Simulation summary

Compound	Symmetry	Theory	Optimally tuned short-range exact-exchange fraction [%]	Spread of the WF selected for tuning [Å²]
M-type LuTaO4	C2/c	an optimally tuned hybrid (PBE-based)	26.1	1.07
LuOCl	R-3m	an optimally tuned hybrid (PBE-based)	44.1	1.45
Cs2AgBiI6	P-3m1	an optimally tuned hybrid (PBE-based)	39.2	2.50
NaZnSb	P63/mmc	an optimally tuned hybrid (PBE-based)	26.6	4.48
BZT (Ba3ZnTa2O9)	-	an optimally tuned hybrid (PBE-based)	23.4	1.54
RuPSe	P21/c	an optimally tuned hybrid (PBE-based)	6.4	2.28
RhNbO4	Cmm2	an optimally tuned hybrid (PBE-based)	15.6	1.14
SrBi2O6	P-31m	an optimally tuned hybrid (PBE-based)	20.3	0.95
inverse perovskite LiBaF3	-	an optimally tuned hybrid (PBE-based)	42.6	0.94
K2LiInF6	Fm-3m	an optimally tuned hybrid (PBE-based)	42.2	0.65
ordered CsIn0.5Ga0.5Br3	Fm-3m	an optimally tuned hybrid (PBE-based)	44.8	1.88
vacancy-ordered double perovskite Cs2PdBr6	-	an optimally tuned hybrid (PBE-based)	36.0	3.38
LuBr3	R-3	an optimally tuned hybrid (PBE-based)	45.4	1.76
Sr2ScSbO6	P21/c	an optimally tuned hybrid (PBE-based)	26.4	1.16
ZrICl	C2/m	an optimally tuned hybrid (PBE-based)	7.0	7.25
K2ZnS2	Ibam	an optimally tuned hybrid (PBE-based)	35.4	5.60
NaBa2VO4(O2)	I4/mcm	an optimally tuned hybrid (PBE-based)	37.0	2.59
RbAs	P212121	an optimally tuned hybrid (PBE-based)	26.0	6.65
CsAuCl4	C2/c	an optimally tuned hybrid (PBE-based)	39.7	2.08
Pt2SeBr2	I-4m2	an optimally tuned hybrid (PBE-based)	21.7	1.39
Ag2CdO4	I41/a	an optimally tuned hybrid (PBE-based)	13.0	1.06
matlockite-type BiOI	-	an optimally tuned hybrid (PBE-based)	34.4	3.27
Al2HfS4	P-3m1	an optimally tuned hybrid (PBE-based)	33.5	2.18
ZnTe	-	an optimally tuned hybrid (PBE-based)	31.2	3.52
MgIn2Se4	I-42m	an optimally tuned hybrid (PBE-based)	33.5	2.24
HfMoO4(TeO3)	P3	an optimally tuned hybrid (PBE-based)	27.5	0.95
NaMgSb	P4/nmm	an optimally tuned hybrid (PBE-based)	32.5	3.66
Sc2O2Se	P63/mmc	an optimally tuned hybrid (PBE-based)	34.5	2.43
RbCaAs	P4/nmm	an optimally tuned hybrid (PBE-based)	32.9	3.62
KZnAs	P-6m2	an optimally tuned hybrid (PBE-based)	28.2	3.67
Pb2ZnWO6	Cm	an optimally tuned hybrid (PBE-based)	20.5	1.39
SnP2Se6	R3	an optimally tuned hybrid (PBE-based)	28.1	3.92